* AlIn2P3 in I-4m2: GFN1-xTB (tight binding) lowest zone-center optical phonon frequency (negative if imaginary) 56.08 cm^-1
* O6PbSc2Zr in R32: PBEsol me* 0.74 m_0
* strontium zirconate (SrZrO3) in Pm-3m, at 5 GPa: HSE06 calculated lowest direct bandgap 5.319 eV
* Cd3Mg3O8Zn2 in Pmm2, (001)-plane biaxial strain: -3%: PBE hole effective mass (harmonic mean over directions) 1.950 m_0, E_strain 16.48 meV per atom, mean in-plane stress (negative in compression) -7.721 GPa